First-principles data

r2SCAN run on Sc2AgSi2 in P4/mbm finished: electronic DOS in a window of about ±0.4 eV centered on the Fermi energy = 0.444 states/eV per atom
HSE06 run on AlPdSrBa in No. 160, zinc replacing aluminum (ZnAl), 1 in 7 finished: electronic DOS in a window of about ±0.4 eV centered on the Fermi energy = 0.732 states/eV per atom
r2SCAN run on WPt4Cu3 in C2/m, neutral Cu-on-Pt antisite, 32-atom cell finished: electronic DOS in a window of about ±0.4 eV centered on the Fermi energy = 0.519 states/eV per atom
r2SCAN run on SnNi4Sr2Sb3 in No. 115 finished: electronic DOS in a window of about ±0.4 eV centered on the Fermi energy = 0.566 states/eV per atom
PBEsol run on CeNiZn in P-62m finished: electronic DOS in a window of about ±0.4 eV centered on the Fermi energy = 2.095 states/eV per atom
PBEsol run on La6BiSe5 in C2/m, S substituting for Se (site 1 of 3), 1 in 15 finished: electronic DOS in a window of about ±0.4 eV centered on the Fermi energy = 0.570 states/eV per atom
HSE06 run on PdRu3Zr2Si3 in No. 38, neutral vacancy on the silicon sublattice (VSi) (next to 1 Pd, 6 Ru and 2 Zr), 36-atom cell finished: electronic DOS in a window of about ±0.4 eV centered on the Fermi energy = 0.369 states/eV per atom
r2SCAN-L run on Sb3Se2 in No. 166, tellurium replacing selenium (TeSe), 1 in 14 finished: electronic DOS in a window of about ±0.4 eV centered on the Fermi energy = 0.507 states/eV per atom
r2SCAN run on Zn2AuPt5 in No. 55, neutral antisite zinc on the platinum sublattice (ZnPt) (site 3 of 3), 32-atom cell finished: electronic DOS in a window of about ±0.4 eV centered on the Fermi energy = 0.653 states/eV per atom
optPBE-vdW run on Sn3La3Ca2 in No. 193 finished: electronic DOS in a window of about ±0.4 eV centered on the Fermi energy = 0.560 states/eV per atom
HSE12s run on Sn2Pt4YCa in No. 187 finished: electronic DOS in a window of about ±0.4 eV centered on the Fermi energy = 0.420 states/eV per atom
vdW-DF-C09 run on Al4Pt3IrSr2 in No. 115, neutral iridium interstitial (Ir_i), 30-atom cell (remark: doubtful: a label or description may not fit the structure that was computed) finished: electronic DOS in a window of about ±0.4 eV centered on the Fermi energy = 0.440 states/eV per atom
rev-vdW-DF2 run on W3VSe8 in No. 25, neutral vacancy on the tungsten sublattice (v_W) (site 3 of 3), 24-atom cell finished: electronic DOS in a window of about ±0.4 eV centered on the Fermi energy = 0.642 states/eV per atom, max. atomic spin moment ms = 0.011 μB
PBEsol run on Co2FeHf3 in No. 164, neutral antisite hafnium on the cobalt sublattice (HfCo) (site 2 of 3), 36-atom cell finished: electronic DOS in a window of about ±0.4 eV centered on the Fermi energy = 0.838 states/eV per atom, spin polarization ratio near the Fermi energy = 6.03 %, total spin moment per cell = 7.268 μB, max. atomic spin moment ms = 0.735 μB
HSE06 run on ordered Ta0.5Nb0.5Zn3 in No. 25 finished: electronic DOS in a window of about ±0.4 eV centered on the Fermi energy = 0.457 states/eV per atom, alloy formation enthalpy from the P-6m2 parent compounds TaZn3 and NbZn3 = 1.107 meV atom⁻¹
HLE17 run on rhombohedral perovskite CuLaO3, neutral antisite lanthanum on the copper sublattice (LaCu), 40-atom cell finished: electronic DOS in a window of about ±0.4 eV centered on the Fermi energy = 0.241 states/eV per atom
HSE06 run on AlAg2 in No. 10, lithium replacing silver (LiAg) (next to 10 Ag and 2 Al), 1 in 16 (remark: doubtful) finished: electronic DOS in a window of about ±0.4 eV centered on the Fermi energy = 0.232 states/eV per atom
r2SCAN+rVV10 run on ordered Ir3In0.5Al0.5 in No. 123 finished: electronic DOS in a window of about ±0.4 eV centered on the Fermi energy = 0.904 states/eV per atom
optB86b-vdW run on Ni6BSn2 in No. 225, neutral antisite boron on the nickel sublattice (BNi), 36-atom cell finished: electronic DOS in a window of about ±0.4 eV centered on the Fermi energy = 0.568 states/eV per atom
HSE06 run on NiPt4Sr2Si3 in No. 115, gallium replacing silicon (GaSi) (5-fold site), 1 in 12 finished: electronic DOS in a window of about ±0.4 eV centered on the Fermi energy = 0.423 states/eV per atom
r2SCAN+SOC run on SnTi3 in No. 221, lead replacing tin (PbSn), 1 in 8 finished: electronic DOS in a window of about ±0.4 eV centered on the Fermi energy = 1.346 states/eV per atom
HSE06 run on PtCo2Fe in No. 123, zinc replacing iron (ZnFe), 25% Zn finished: electronic DOS in a window of about ±0.4 eV centered on the Fermi energy = 0.227 states/eV per atom, spin polarization ratio near the Fermi energy = -36.23 %, total spin moment per cell = 26.55 μB, max. atomic spin moment ms = 3.484 μB
HSE06 run on Al9NiRu2Ti4 in No. 99, manganese replacing titanium (MnTi) (site 4 of 4), 1 in 8 (remark: doubtful: the cells may be in different spin or electronic states, so their differences needn't come from the stated change) finished: electronic DOS in a window of about ±0.4 eV centered on the Fermi energy = 0.383 states/eV per atom, spin polarization ratio near the Fermi energy = 5.46 %, total spin moment per cell = 6.846 μB
HISS run on AlZn4Ca2Ge3 in No. 115, cadmium replacing zinc (CdZn) (site 3 of 3), 1 in 16 finished: electronic DOS in a window of about ±0.4 eV centered on the Fermi energy = 0.149 states/eV per atom
OFR2 run on MoUN4 in No. 123 finished: electronic DOS in a window of about ±0.4 eV centered on the Fermi energy = 0.594 states/eV per atom
PBEsol run on Zn4In2Ca in No. 139 (remark: doubtful) finished: electronic DOS in a window of about ±0.4 eV centered on the Fermi energy = 0.366 states/eV per atom
HSE06 run on CuSc4C2Sb in No. 187, germanium replacing antimony (GeSb), 1 in 4 (remark: doubtful: the cells may differ in a second way, such as a distortion that only some of them made, so their differences needn't come from the stated change) finished: electronic DOS in a window of about ±0.4 eV centered on the Fermi energy = 0.409 states/eV per atom
PBEsol run on In2AlAs3 in P-3m1, neutral O interstitial, 24-atom cell finished: electronic DOS in a window of about ±0.4 eV centered on the Fermi energy = 0.375 states/eV per atom
WC run on Al12Mn in No. 204, tantalum replacing manganese (TaMn), 1 in 4 finished: electronic DOS in a window of about ±0.4 eV centered on the Fermi energy = 0.339 states/eV per atom
r2SCAN-L run on BiTi2Hf2Sb in No. 107, gallium replacing antimony (GaSb), 1 in 5 finished: electronic DOS in a window of about ±0.4 eV centered on the Fermi energy = 0.706 states/eV per atom
HSE06 run on Ag3Au7 in No. 2 finished: electronic DOS in a window of about ±0.4 eV centered on the Fermi energy = 0.217 states/eV per atom
vdW-DF3-opt2 run on LaGe5 in Immm finished: electronic DOS in a window of about ±0.4 eV centered on the Fermi energy = 0.425 states/eV per atom